First-principles data

* CdSrGeSe4 in Ama2, #40: LDA calculated band gap 1.39 eV [measured: band gap = 1.9 eV (orthorhombic)]